With DFT-r2SCAN, we obtain for ScSbO4 in Cmmm, orthorhombic a K0 of 193 GPa.

With DFT-r2SCAN, we obtain for In2ZnGeN4 in Pmn21, orthorhombic a crystal density of 6.58 g/cm³, a signed distance to the hull of all other phases (positive above) of 22 meV/atom and a crystal binding energy relative to isolated atoms of 3.86 eV per atom.